First-principles data

According to HSE06 on r2SCAN+rVV10 geometries, a 6-layer stack of BN in Ab Bc Ab Bc Ca Bc stacking (stacking notation starts at the bottom, capitals mark anions) (remark: not checked against measurements) has a mean electrostatic potential at layer 2's atoms minus layer 1's (from the bottom) of 130.8 mV, a mean electrostatic potential at layer 3's atoms minus layer 2's (from the bottom) of -109.8 mV, a mean electrostatic potential at layer 4's atoms minus layer 3's (from the bottom) of 115.9 mV, a mean electrostatic potential at layer 5's atoms minus layer 4's (from the bottom) of 112.9 mV and a mean electrostatic potential at layer 6's atoms minus layer 5's (from the bottom) of -130.3 mV.